First-principles data

W (Im-3m), Si on W's site at the top of the slip by 1/2[1-11] on (110) | DFT-r2SCAN (remark: not checked against measurements) | E<sub>seg</sub> at the site nearest the fault plane, negative for binding: -0.873 eV | change in fault energy per 1% of sites, estimated for a dilute random solid solution: -35.9 mJ/m²
ZnO (zinc oxide) (P6<sub>3</sub>mc), N substituting for O at a prismatic stacking fault (PSF) on (11-20), shift vector 1/2[1-101], supercell charge -1 | HSE06 on r2SCAN geometries (remark: not checked against measurements) | E<sub>seg</sub> at the site nearest the fault plane, negative for binding: 0.175 eV | segregation energy at the lowest-energy site near the fault (negative = bound): -0.039 eV
Al<sub>3</sub>Sc (scandium trialuminide) (Pm-3m), substitutional Co solute on the Sc site at a coherent (111) twin boundary | RPBE on r2SCAN geometries (remark: not checked against measurements; the reference site may not be converged; the guest's magnetic state differs between sites; a lower structure may be missing; this method finds another magnetic state) | E<sub>seg</sub> at the site nearest the fault plane, negative for binding: -0.055 eV | segregation energy at the lowest-energy site near the fault (negative = bound): -0.208 eV
Ag (silver) (Fm-3m), aluminum on the silver sublattice at the γ<sub>us</sub> configuration for (111) slip by 1/6[11-2] | RPBE on r2SCAN geometries (remark: not checked against measurements) | E<sub>seg</sub> at the site nearest the fault plane, negative for binding: 0.001 eV | segregation energy at the lowest-energy site near the fault (negative = bound): 0.004 eV
GaN (gallium nitride) (P6<sub>3</sub>mc), antimony on a nitrogen site at an I1-type (0001) stacking fault, q = 0 | HSE06 on r2SCAN geometries (remark: not checked against measurements) | E<sub>seg</sub> at the site nearest the fault plane, negative for binding: -0.086 eV | segregation energy at the lowest-energy site near the fault (negative = bound): -0.092 eV
Ru (P63/mmc), Li on Ru's site at the top of the slip by 1/3[1-100] on (0001) | PBEsol on r2SCAN geometries (remark: not checked against measurements; the reference site may not be converged) | E<sub>seg</sub> at the site nearest the fault plane, negative for binding: -0.573 eV
ZnTe (zinc telluride) (F-43m), substitutional Na solute on the Zn site at a coherent (111) twin boundary, ortho-twin, in the -1 charge state | PBEsol on r2SCAN geometries (remark: not checked against measurements) | dopant segregation energy at the site closest to the fault plane, taken from the side of the polar fault with the lower dopant energy, negative values meaning segregation is favored: -0.021 eV | dopant segregation energy at the most favorable site near the fault, taken from the side of the polar fault with the lower dopant energy, negative values meaning segregation is favored: -0.025 eV
S in place of one Si atom in the top plane of the Co/Si-terminated CoSi(100) surface, S relaxes off the site | rev-vdW-DF2 (remark: this method missed its lab check on pure metals) | segregation energy relative to the equivalent site 4.4 Å below the surface (negative if this site is favored): -2.04 eV